Computed values

According to RPBE ΔSCF on r²SCAN+rVV10 geometries, a surface W atom (bonded to 10 W, and to 2 F of the adsorbate; 0.1 Å above the adsorbate-free surface's top heavy atom) beside reacted ClF3 (split into Cl (on W) and 3 × F (on W)) on bare W(110) slab (coverage 0.88 per nm²) (remark: its lab check passed, but had no case like this; other products may be lower) has a BE(W 4f7/2) relative to the Fermi edge with single-line experimental calibration of 31.50 eV and a W 4f7/2 core-level shift with respect to the substrate line of 0.11 eV.